Simulation summary

cubic Hg2Nb2O7 (Fd-3m, #227) by r2SCAN with the gap of HSE06, with independent particles → imaginary refractive index k of the film at 248 nm 1.18, n (film, λ = 248 nm) 3.55
Ni4Be2Si (I4/mmm) by r²SCAN → elastic shear modulus 94 GPa, E 244 GPa
orthorhombic Hf2NbAl (Cmcm, #63), (221) surface by r²SCAN → surface formation energy 2.00 J/m^2
rhombohedral CaLaY2 (R-3m, #166) by r²SCAN (remark: the magnetic order is undecided) → maximum local magnetic moment 0.14 μB, magnetisation μ0M 0.04 T, modulus of the electron spin polarization P(EF) 24 %
cubic Mo4SiO8 (F-43m, #216), gap: own, wavelength: 589, thickness: 500 by r2SCAN with independent particles and r2SCANh's gap, at long wavelengths → static refractive index in the independent-particle approximation 3.00, static birefringence Δn (IPA) 0.000
Zn2GeSiSb4 (I-4) by HSE06 → ΔHf -0.05 eV per atom
tetragonal CsKAs (P4/mbm, #127) by r2SCAN+rVV10 → ΔHf -0.44 eV per atom
tetragonal ScNbSn (I4/mmm, #139) by r²SCAN (remark: the magnetic order is undecided) → magnetization M 0.08 μB per atom
orthorhombic TlCuHfS3 (Cmcm, #63) by r²SCAN → density ρ 7.01 g cm⁻³, formation energy ΔEcp relative to the most competing phases -66 meV per atom, E_coh 4.71 eV per atom
tetragonal ordered NaBa0.8Sr0.2MgGaSe4 (I-4, #82) by r²SCAN → maximum thickness-shear electromechanical coupling coefficient k² 14.8 %, maximum effective transverse piezoelectric coefficient e31,f 1.01 C/m2, (e31,f²/ε)_max 9.1 GPa
orthorhombic Y3Ga2Ge2 (Immm, #71) by r²SCAN → density ρ 5.93 g cm⁻³, formation energy ΔEcp relative to the most competing phases 14 meV per atom, E_coh 4.56 eV per atom, density of states at the Fermi level 0.55 per eV per atom
La2HgO4 (P-3m1), temperature: 300 by r²SCAN → LTC in the direction of easiest heat flow at 300 K from the phonon Boltzmann equation at the r2SCAN level 6.55 W/mK, direction-averaged phonon thermal conductivity of the isotopically pure crystal at 300 K from the Boltzmann transport equation with r2SCAN 6.19 W/mK, four-phonon contribution to the total scattering rate of heat-carrying phonons at 300 K (BTE, r2SCAN) 5.9 %, Λ50 at 300 K (phonon BTE, r2SCAN) 85.0 nm, r2SCAN phonon thermal conductivity in the a direction at 300 K from Boltzmann transport theory 6.55 W/mK, r2SCAN lattice thermal conductivity κL in the b direction at 300 K from the phonon Boltzmann equation 6.55 W/mK
monoclinic CuMgInTe3 (Cm, #8) by r2SCAN+rVV10 → compression modulus 46 GPa
cubic Zr6PbTe (Pm-3, #200), (211) surface by r2SCAN+rVV10 → surface formation energy 1.48 J/m^2
rhombohedral BiMgO3 (R3, #146), wavelength: 430, thickness: 400, diameter: 20, bias: 0.8, gap: HSE06, bands: semilocal by a photodiode's simulation (drift-diffusion, with HSE06's gap and AMSET on r2SCAN's bands) → photodiode cut-off frequency 5.37 GHz, quantum efficiency at a wavelength of 430 nm 44 %, product of 3 dB bandwidth and QE 2.36 GHz, photodiode saturation current density 2688.2 A/cm²
orthorhombic MgAl2As2Se (Imm2, #44) by r2SCAN+rVV10 → average volume per atom 23.8 Å3/atom
Na3Pd (Pnma) by r2SCAN, from the optical spectrum → Drude plasma frequency 3.85 eV
monoclinic MgZn2Sb3 (P2_1/c, #14), temperature: 600, bands: hse06, carriers: holes, doping: 19 by AMSET without the carriers' screening of phonons (r2SCAN's bands fitted to HSE06's, with spin-orbit coupling) → AMSET-calculated hole mobility μh at 600 K 79 cm²/(V s), AMSET hole mobility along the second-best axis at 600 K 70 cm²/(V s), fraction of hole scattering due to polar phonons in the pure crystal at 600 K 93 %, intrinsic hole–polar-phonon scattering rate at 600 K 39.7 per ps, hole drift mobility μ computed using AMSET at a carrier density of 10¹⁹ cm⁻³ and 600 K 62 cm²/(V s), electrical conductivity σ computed with AMSET for 10¹⁹ cm⁻³ hole doping at 600 K 100 S/cm
Ge5Sb2Te8 (P-3m1) by r2SCAN+rVV10 → ΔHf -0.06 eV per atom
cubic Ca4MgNi (F-43m, #216) by revTPSS → ΔHf -0.01 eV per atom
rhombohedral Au3InO6 (R-3m, #166), temperature: 900, bands: hse06, carriers: electrons, doping: 19 by phonons at Γ and the response to a field (r2SCAN) → total (electronic + ionic) dielectric constant passed to AMSET 7.5, effective polar-optical-phonon (POP) energy 33 meV
orthorhombic NaVO3 (Amm2, #38) by r2SCAN+U → magnetization M 0.00 μB per atom
tetragonal Be3Ga2Ge3N8 (P-4, #81), temperature: 300 by Boltzmann equation in PET-MAD, on a structure that the potential relaxed and DFT didn't → orientationally averaged κph at T = 300 K from the BTE with MLIP force constants 58.63 W/mK, lattice thermal conductivity (LTC) along the highest-LTC direction, MLFF-based BTE, 300 K 59.45 W/mK, lowest principal lattice thermal conductivity (LTC) at 300 K from a phonon BTE calculation with a machine learning potential (MLP) 58.21 W/mK, κL,max/κL,min at 300 K (MLIP, BTE) 1.02, mean lattice contribution to the thermal conductivity at 300 K with all elements monoisotopic (Boltzmann equation, machine-learnt potential) 66.69 W/mK, mean relative phonon linewidth at 300 K (BTE, machine-learning potential) 0.27 %
rhombohedral Zn(NO3)2 (R-3, #148) by r2SCAN+rVV10 → elastic shear modulus 16 GPa, E 42 GPa